amorphous InGaZnO4 of low density (5.53 g/cm³), O atom (bonded to 2 Ga and 1 Zn; 2.67 Å from the defect) at an O vacancy holding one H (charge -1; as H on metal; the missing O was bonded to 1 Ga and 2 Zn; nearest metals Ga at 1.6 Å, Zn at 2.4 Å, Zn at 2.8 Å, Zn at 3.3 Å and Ga at 3.3 Å)
functional: r2SCAN meta-GGA
remark: such values missed their lab check; a learned potential made the glass; metals trap two of the electrons, and in HSE06 such forms are almost never as stable as charge +1
¹⁷O quadrupolar coupling constant C_Q: 4.92 MHz
quadrupolar asymmetry parameter η_Q: 0.22